monoclinic cobalt diantimonide (No. 14) / PBEsol / V/N: 19.5 Å^3/atom